First-principles data

α-cristobalite SiO2(101) surface with 4.9 single silanol groups per nm², N atom (in a molecule with no bond to the surface; bonded to 2 H and C; accepting an H bond from O, donating an H bond to O) of intact adsorbed (3-aminopropyl)triethoxysilane, coverage 0.61 per nm² / PBEsol ΔSCF on r²SCAN+rVV10 geometries (remark: its lab check passed, but had no case like this) / N 1s binding energy (referenced to the vacuum level of the adsorbate-free surface, calibrated to one measured line): 405.02 eV
Ge(100)-p(2×2) (clean, buckled dimers), N atom (bonded to 2 H and C, and to Ge of the surface) of intact adsorbed aniline, coverage 0.78 per nm² / PBEsol ΔSCF on r²SCAN+rVV10 geometries / N 1s binding energy (referenced to the vacuum level of the adsorbate-free surface, calibrated to one measured line): 405.77 eV
amorphous Al2O3 layer between (001)-oriented TaN electrodes with an additional 4.8 oxygen atoms per square nanometre, mean line of the regular N atoms inside the electrode in a stack / PBEsol ΔSCF on r²SCAN geometries (remark: one small model of the interface; the stack has a lower, rebuilt form) / EB(N 1s) relative to EF, calibrated to one measured peak: 398.43 eV
clean surface of InGaZnO4 in the amorphous phase, N atom (in C6H18N3Si; bonded to 2 C and Si; one of 2 alike) of reacted SiH(NMe2)3 (split into C6H18N3Si (on O and Zn) and H (on Ga)), coverage 0.86 per nm² / PBEsol ΔSCF on r²SCAN+rVV10 geometries (remark: its lab check passed, but had no case like this; one small patch, and a learned potential made the glass; other products may be lower) / N 1s binding energy (referenced to the vacuum level of the adsorbate-free surface, calibrated to one measured line): 404.44 eV
(2×2)-O_hcp/Ru(0001) at θ_O = 0.25, N atom (bonded to 2 H and N; donating an H bond to O) of intact adsorbed N2H4, coverage 0.99 per nm² / r²SCAN ΔSCF on r²SCAN+rVV10 geometries / EB(N 1s) (EF = 0, calibrated to one experimental line): 399.39 eV
bare w-ZnO(10-10), N atom (in C2H6N; bonded to 2 C, and to 2 Zn of the surface; one of 2 alike) of the adsorbed product of the step Hf(NMe2)3* → Hf(NMe2)2* + NMe2* (earlier: Hf(NMe2)4 dissociates at its bond to NMe2), coverage 0.75 per nm² / HSE06 ΔSCF on r²SCAN+rVV10 geometries (remark: its lab check passed, but had no case like this; the product may have lower forms) / N 1s binding energy (referenced to the vacuum level of the adsorbate-free surface, calibrated to one measured line): 403.61 eV
amorphous HfO2 capacitor with TiN(001) electrodes, N atom (bonded to 5 Ti at 2.12 to 2.23 Å and 1 Hf at 2.16 Å; 2.9 Å from the defect's centre; in the electrode's outer plane) at an N vacancy (in the electrode's outer plane) in a stack / PBEsol ΔSCF on r²SCAN geometries (remark: atoms' shifts narrowly missed their lab check; one small model of the interface; the stack has a lower, rebuilt form) / EB(N 1s) relative to EF, calibrated to one measured peak: 397.65 eV / N 1s BE shift vs. the mean BE inside the defect-free electrode: 0.29 eV / N 1s core-level shift in the initial-state approximation, relative to the average for atoms inside the electrode in the absence of the defect: 0.17 eV / screening contribution to the N 1s binding-energy shift, referenced to the average inside the electrode of the defect-free stack: 0.12 eV
bare (111)-oriented platinum surface, N atom (in C2H6N; bonded to 2 C, and to 2 Pt of the surface) of the adsorbed product of the step SiMe3(NMe2) → SiMe3* + NMe2*, coverage 0.94 per nm² / r²SCAN ΔSCF on r²SCAN+rVV10 geometries (remark: its lab check passed, but had no case like this; the program warned about the relaxation's electronic state; the product may have lower forms) / EB(N 1s) (EF = 0, calibrated to one experimental line): 398.49 eV
hydroxylated monoclinic HfO2(-111) surface (2.3 terminal OH/nm², 2.3 bridging OH/nm²), N atom (bonded to 3 C; one of 2 alike) of intact adsorbed 1,3-dimethylimidazol-2-ylidene, coverage 0.76 per nm² / r²SCAN ΔSCF on r²SCAN+rVV10 geometries (remark: its lab check passed, but had no case like this) / N 1s binding energy (referenced to the vacuum level of the adsorbate-free surface, calibrated to one measured line): 406.30 eV
hydroxylated cubic bixbyite Y2O3(111) (3.1 bridging OH/nm²), N atom (in C6H6N; bonded to H and C, and to Y of the surface) of the adsorbed product of the step OH* + aniline → NHPh* + H2O, coverage 0.52 per nm² / HSE06 ΔSCF on r²SCAN+rVV10 geometries (remark: its lab check passed, but had no case like this; the product may have lower forms) / N 1s binding energy (referenced to the vacuum level of the adsorbate-free surface, calibrated to one measured line): 401.46 eV
NH2/NH-terminated β-Si3N4(0001) with 6.0 NH2 nm⁻² and 6.0 NH nm⁻², N atom (in ClH3NSi; bonded to 2 H and Si; accepting an H bond from N) of the adsorbed product of the step N-SiHCl2* + NH3 → N-SiHCl(NH2)* + HCl (earlier: SiHCl3 binds at N-H and loses Cl as HCl), coverage 0.67 per nm² / r²SCAN ΔSCF on r²SCAN+rVV10 geometries (remark: its lab check passed, but had no case like this; the product may have lower forms) / N 1s binding energy (referenced to the vacuum level of the adsorbate-free surface, calibrated to one measured line): 403.39 eV / EB(N 1s) − EB(substrate N 1s): 2.97 eV / N 1s initial-state shift vs. the substrate line: 1.63 eV / final-state (screening) contribution to the N 1s binding energy shift from the substrate line: 1.34 eV
amorphous Al2O3 on amorphous InGaZn4O7, added N atom (bonded to 2 Al at 1.86 to 1.91 Å, 1 Ga at 1.95 Å and 1 Zn at 1.99 Å; 1.3 Å into the amorphous Al2O3 from the interface) at an O vacancy with 2 N in place of 2 O beside it (charge +2; 1.2 Å into the amorphous Al2O3 from the interface) in a stack / PBEsol ΔSCF on HSE06 geometries (remark: atoms' shifts narrowly missed their lab check; one small model of the interface; includes a wider rearrangement of the stack) / N 1s binding energy relative to the valence band maximum of amorphous InGaZn4O7, calibrated to one measured peak: 395.93 eV
gaseous trimethylamine (NMe3), N atom (bonded to 3 C), isolated molecule / PBEsol ΔSCF on r²SCAN+rVV10 geometries / N 1s core-electron binding energy (CEBE) relative to vacuum after calibration to a single measured line: 404.91 eV / N 1s binding energy shift relative to N bonded to 3 H in gas-phase NH3: -0.61 eV
hydroxylated m-ZrO2(-111) at a bridging OH coverage of 4.5 nm⁻², N atom (in C6H4N3; bonded to 2 N, and to Zr of the surface) of reacted benzotriazole (split into C6H4N3 (on Zr) and H (on O)), coverage 0.75 per nm² / HSE06 ΔSCF on r²SCAN+rVV10 geometries (remark: its lab check passed, but had no case like this; other products may be lower) / N 1s binding energy (referenced to the vacuum level of the adsorbate-free surface, calibrated to one measured line): 405.16 eV
gaseous tetrakis(ethylmethylamido)titanium (Ti(NEtMe)4), N atom (bonded to 2 C and Ti; one of 4 alike), isolated molecule / PBEsol ΔSCF on r²SCAN+rVV10 geometries / N 1s core-electron binding energy (CEBE) relative to vacuum after calibration to a single measured line: 402.78 eV / N 1s binding energy shift relative to N bonded to 3 H in gas-phase NH3: -2.74 eV
uncovered (111) face of CoSi2 with a terminal silicon–cobalt–silicon trilayer, N atom (bonded to 2 C and Ta, and to Si of the surface) of intact adsorbed Ta(NMe2)5, coverage 0.91 per nm² / r²SCAN ΔSCF on r²SCAN+rVV10 geometries (remark: its lab check passed, but had no case like this; at best metastable, as a reacted form is lower) / EB(N 1s) (EF = 0, calibrated to one experimental line): 398.97 eV
amorphous Al2O3 between TiN(001) electrodes, N atom (bonded to 5 Ti at 2.03 to 2.15 Å; in the electrode's outer plane) in a stack / PBEsol ΔSCF on r²SCAN geometries (remark: atoms' shifts narrowly missed their lab check; one small model of the interface; the stack has a lower, rebuilt form) / EB(N 1s) relative to EF, calibrated to one measured peak: 397.06 eV / N 1s core-level shift relative to the mean binding energy inside the electrode: -0.30 eV / ΔEB(N 1s, initial state) relative to the electrode interior mean: -0.25 eV / final-state (screening) contribution to the N 1s binding-energy shift, referenced to the electrode-interior average: -0.05 eV
(3NH2 + NH3)/AlN(0001) with one adsorbate on each top-layer Al, surface N atom (bonded to 2 H, N and Al; donating 2 H bonds to N; level with the adsorbate-free surface's top heavy atom) beside reacted F2 (split into HF (with H from the slab, with no bond to the surface) and F (on Al)), coverage 1.00 per nm² / PBEsol ΔSCF on r²SCAN+rVV10 geometries (remark: its lab check passed, but had no case like this; the slab has an unscreened polarization field; the slab's own field lowers the top's lines by roughly 0.55 eV against the substrate's; other products may be lower) / N 1s binding energy (referenced to the vacuum level of the adsorbate-free surface, calibrated to one measured line): 404.17 eV / EB(N 1s) − EB(substrate N 1s): 3.33 eV
Si(100)-(2×1) with two H atoms per dimer, one at each end, N atom (in C6H18N3Zr; bonded to 2 C and Zr; one of 3 alike) of the adsorbed product of the step Si-H* + Zr(NMe2)4 → Si-Zr(NMe2)3* + HNMe2, coverage 0.85 per nm² / r²SCAN ΔSCF on r²SCAN+rVV10 geometries (remark: its lab check passed, but had no case like this; the product may have lower forms) / N 1s binding energy (referenced to the vacuum level of the adsorbate-free surface, calibrated to one measured line): 402.95 eV
bare W(110), N atom (in C6H15NSi; bonded to 2 C and Si, and to W of the surface) of reacted SiH3(NiPr2) (split into C6H16NSi (on W) and H (on W)), coverage 0.88 per nm² / r²SCAN ΔSCF on r²SCAN+rVV10 geometries (remark: its lab check passed, but had no case like this; other products may be lower) / EB(N 1s) (EF = 0, calibrated to one experimental line): 398.54 eV
amorphous HfO2 on an amorphous InGaZn4O7 substrate, added N atom (bonded to 3 Zn at 1.95 to 2.07 Å and 1 Hf at 2.04 Å; 1.2 Å into the amorphous InGaZn4O7 from the interface) at an O vacancy with 2 N in place of 2 O beside it (charge 0; 1.1 Å into the amorphous InGaZn4O7 from the interface) in a stack / r²SCAN ΔSCF on HSE06 geometries (remark: atoms' shifts narrowly missed their lab check; one small model of the interface; includes a wider rearrangement of the stack) / N 1s binding energy relative to the valence band maximum of amorphous InGaZn4O7, calibrated to one measured peak: 394.46 eV
bare (111)-oriented copper surface, N atom (bonded to 2 H and C, and to Cu of the surface; one of 2 alike) of intact adsorbed ethylenediamine, coverage 1.14 per nm² / r²SCAN ΔSCF on r²SCAN+rVV10 geometries (remark: its lab check passed, but had no case like this) / EB(N 1s) (EF = 0, calibrated to one experimental line): 399.94 eV
gaseous (diethylamino)trimethylsilane (SiMe3(NEt2)), N atom (bonded to 2 C and Si), isolated molecule / RPBE ΔSCF on r²SCAN+rVV10 geometries / N 1s core-electron binding energy (CEBE) relative to vacuum after calibration to a single measured line: 403.33 eV / N 1s binding energy shift relative to N bonded to 3 H in gas-phase NH3: -2.19 eV
OH-covered β-Ga2O3(010) (terminal hydroxyl density 5.8 nm⁻², bridging hydroxyl density 5.8 nm⁻²), N atom (in C6H18HfN3; bonded to 2 C and Hf, and to Ga of the surface) of the adsorbed product of the step O-H* + Hf(NMe2)4 → O-Hf(NMe2)3* + HNMe2, coverage 0.73 per nm² / HSE06 ΔSCF on r²SCAN+rVV10 geometries (remark: its lab check passed, but had no case like this; the product may have lower forms) / N 1s binding energy (referenced to the vacuum level of the adsorbate-free surface, calibrated to one measured line): 402.76 eV
bare TiN(100), surface N atom (bonded to 5 Ti, and to Si of the adsorbate; level with the adsorbate-free surface's top heavy atom) beside intact adsorbed Si2H6, coverage 0.86 per nm² / PBEsol ΔSCF on r²SCAN+rVV10 geometries (remark: its lab check passed, but had no case like this) / EB(N 1s) (EF = 0, calibrated to one experimental line): 397.65 eV / EB(N 1s) − EB(substrate N 1s): 0.22 eV
bare (110)-oriented molybdenum surface, N atom (bonded to H and 2 Si, and to Mo of the surface) of intact adsorbed SiMe3(NHSiMe3), coverage 0.89 per nm² / r²SCAN ΔSCF on r²SCAN+rVV10 geometries (remark: its lab check passed, but had no case like this) / EB(N 1s) (EF = 0, calibrated to one experimental line): 398.49 eV
clean (110)-oriented RuAl surface, N atom (bonded to 2 C and Ti; N-C 1.45 Å, N-Ti 1.99 Å) of intact adsorbed Ti(NMe2)4, coverage 1.00 per nm² / RPBE ΔSCF on r²SCAN+rVV10 geometries (remark: its lab check passed, but had no case like this; the hole is probably overscreened in this small cell; a charge-transfer final state, so the main line may lie higher) / EB(N 1s) (EF = 0, calibrated to one experimental line): 397.67 eV
bare, unpassivated (0001) surface of the α polymorph of Al2O3, N atom (bonded to 2 C and Zr) of intact adsorbed Zr(NMe2)4, coverage 0.73 per nm² / r²SCAN ΔSCF on r²SCAN+rVV10 geometries (remark: its lab check passed, but had no case like this) / N 1s binding energy (referenced to the vacuum level of the adsorbate-free surface, calibrated to one measured line): 402.77 eV
clean, distorted cubic TaN(100) surface, surface N atom (bonded to 4 Ta, and to Si of the adsorbate; 0.3 Å above the adsorbate-free surface's top heavy atom) beside reacted SiCl4 (split into Si (on N) and 4 × Cl (on Ta)), coverage 0.65 per nm² / RPBE ΔSCF on r²SCAN+rVV10 geometries (remark: its lab check passed, but had no case like this; the thin slab distorts; the surface is metastable, as it has a lower form; the slab is probably too thin, so it may be 0.4 eV off; other products may be lower) / EB(N 1s) (EF = 0, calibrated to one experimental line): 397.75 eV / EB(N 1s) − EB(substrate N 1s): -0.70 eV
pristine (010) facet of Pnma NiSi (smallest lattice constant b), N atom (bonded to N and O, and to Si of the surface) of intact adsorbed N2O, coverage 0.89 per nm² / PBEsol ΔSCF on r²SCAN+rVV10 geometries (remark: its lab check passed, but had no case like this; the thin slab distorts; the surface is metastable, as it has a lower form; at best metastable, as a reacted form is lower; a bond of the surface opens) / EB(N 1s) (EF = 0, calibrated to one experimental line): 399.74 eV
gaseous N,N'-di-tert-butylacetamidine (HtBu-amd), N atom (bonded to H and 2 C), isolated molecule / r²SCAN ΔSCF on r²SCAN+rVV10 geometries / N 1s core-electron binding energy (CEBE) relative to vacuum after calibration to a single measured line: 404.53 eV / N 1s binding energy shift relative to N bonded to 3 H in gas-phase NH3: -0.99 eV / N 1s XPS shift due to initial-state effects, relative to N with 3 bonded H neighbors in NH3 vapor: 0.78 eV / final-state effect on the N 1s core-electron binding energy shift from N bonded to 3 H in gaseous NH3: -1.77 eV
Ir(111) with one fcc-bound O atom per four top-layer Ir atoms (2×2 periodicity), N atom (bonded to 2 C and Si) of intact adsorbed SiMe3(NMe2), coverage 0.98 per nm² / r²SCAN ΔSCF on r²SCAN+rVV10 geometries (remark: its lab check passed, but had no case like this; at best metastable, as a reacted form is lower) / EB(N 1s) (EF = 0, calibrated to one experimental line): 398.09 eV